DFT results

Task: estimate the PBE+D3(BJ) result for a 2D sheet of ZrMo$_2$O$_8$ (zirconium molybdenum oxide) in P$\bar{3}$m1 (2 ML).
Answer: nearest-neighbor distance averaged over all atoms 1.782 Å, distance between the outermost atomic planes 12.93 Å and average layer-to-layer distance 6.007 Å

Q: What does PBEsol give for a Hg dopant on an Al site (HgAl) (site 1 of 4) in intermetallic Nb$_3$Al$_5$ in Pmmm (1 out of 20)?
A: The substitutional energy is 0.8 eV.